| formula | space group | functional | result |
|---|---|---|---|
| Y$_{5}$Tl$_{3}$ | No. 193 | DFT (r2SCAN) | lowest plasmon 11.28 eV |
| YbPt | No. 62 | DFT (r2SCAN) | lowest plasmon 11.31 eV; width of hyperbolic range 0.00 eV |
| HfBeB | P-6m2 | DFT (r2SCAN) | lowest plasmon 2.70 eV; width of clear window above plasmon 0.00 eV |
| RuRhAl$_{2}$ | No. 225 | DFT (r2SCAN) | lowest plasmon 19.90 eV |
| Am$_{2}$O$_{2}$Cl | No. 164 | DFT (r2SCAN) | lowest plasmon 13.29 eV; width of hyperbolic range 0.00 eV |
| W2Co21B6 | Fm-3m | DFT (r2SCAN) | lowest plasmon 22.27 eV |
| UB$_{12}$ | No. 225 | DFT (r2SCAN) | lowest plasmon 20.77 eV |
| Pt$_{5}$Ge$_{2}$ | No. 15 | DFT (r2SCAN) | lowest plasmon 20.51 eV |
| Ti3SnH | Pm-3m | DFT (r2SCAN) | lowest plasmon 16.61 eV |
| Fe$_{6}$AlSn | No. 123 | DFT (r2SCAN) | lowest plasmon 17.90 eV; width of hyperbolic range 0.00 eV |
| RhIrAl$_{2}$ | No. 225 | DFT (r2SCAN) | lowest plasmon 20.16 eV |
| YIrGa$_{2}$ | No. 63 | DFT (r2SCAN) | lowest plasmon 14.78 eV |